First-principles data

At the DFT-r2SCAN level, Sr3Pt2Au2Ge4 [No. 71] shows a wavelength (dip in reflectance) of 610 nm and a reflectance (dip in reflectance) of 46 %. According to DFT-r2SCAN, Ta5Nb4Mo [No. 123] has a wavelength (dip in reflectance) of 550 nm and a reflectance (dip in reflectance) of 47 %. According to DFT-r2SCAN, Y2AsS [No. 166] has a wavelength (dip in reflectance) of 670 nm and a reflectance (dip in reflectance) of 3 %. According to DFT-r2SCAN, Y2NbRu5B2 [P4/mbm] has a wavelength (dip in reflectance) of 690 nm and a reflectance (dip in reflectance) of 46 %.